First-principles data

| crystal | space group | system | functional | density of electronic states g(E) within roughly 0.4 eV on either side of the Fermi level [states/eV per atom] |
|---|---|---|---|---|
| monoclinic Ga5N2P2As | Cm, monoclinic | silicon-for-nitrogen substitution (site 1 of 2), on 1 of 6 sublattice sites | r2SCAN | 0.109 |